Computed values

formula & space group & case & method & remark & result \\
\hline
CsMgInAs$_2$ (cesium magnesium indium arsenide) & C2/m, monoclinic & neutral As-site vacancy (5-fold site), 30-atom supercell, referenced to the pure elements & r2SCAN meta-GGA & - & formation energy 2.87 eV \\
Co9AgCu2 & C2/m & Au substituting for Cu, 1 in 8 & r2SCAN+rVV10 & - & near-Fermi-level density of states (DOS, window half-width ≈ 0.4 eV) 0.808 states/eV per atom; near-E$_F$ spin polarization -67.30 %; net spin magnetic moment per cell 68.84 μ_B; maximum local spin moment 2.030 μ_B \\
intermetallic Fe$_7$Al & I4/mmm, tetragonal & Al-site Si, substitution level 1/4 & DFT (PBEsol) & - & substitution energy -0.71 eV \\
BeV$_2$O$_6$ (beryllium vanadium oxide) & C2, monoclinic & neutral native vanadium interstitial, 36-atom supercell, referenced to the pure elements & DFT (PBEsol) & - & formation energy -1.85 eV \\
intermetallic Ba$_2$Cu$_4$Zn$_5$ & C2/m, monoclinic & (100) facet, 5.1 Å thin film & optPBE-vdW & doubtful: it includes the strain energy of another functional's geometry & E$_{surf}$ 0.72 J/m2 \\
intermetallic Ni$_3$Au$_2$CuSn$_6$ & P-3m1, trigonal & - & DFT (PBEsol) & - & lowest Γ-point phonon frequency excluding acoustic modes (imaginary reported as negative) 46.50 cm⁻¹ \\
K2CdPbO4 & P2/m & - & r2SCAN meta-GGA & - & K$_0$ 85 GPa \\
ScNiF$_5$ (scandium nickel fluoride) & C2/c, monoclinic & neutral F-site vacancy (3-fold site), 28-atom supercell, referenced to the pure elements & r2SCAN+rVV10 & not the ground state; doubtful: it includes the strain energy of another functional's geometry & formation energy 5.16 eV \\
HfSn$_2$Se$_6$ (hafnium tin selenide) & P-3m1, trigonal & neutral Se-site vacancy (site 1 of 3), 36-atom supercell, referenced to the pure elements & PET-OMat-S+D3(BJ) (machine-learned potential) & - & formation energy 3.70 eV \\
kesterite-type CZGS & - & Cu-site Re (site 1 of 2), substitution level 1/10 & HSE06 hybrid DFT & - & substitution energy 4.70 eV \\
HfSe$_3$ (hafnium triselenide) & P2$_1$/m, monoclinic & 2D sheet, 1 layer thick & r2SCAN+D3(BJ) & - & theoretical direct band gap 1.053 eV \\
Si4CGe3 & P-4m2 & Sn substituting for Ge (site 1 of 2), 1 in 12 & r2SCAN meta-GGA & - & near-Fermi-level density of states (DOS, window half-width ≈ 0.4 eV) 0.082 states/eV per atom \\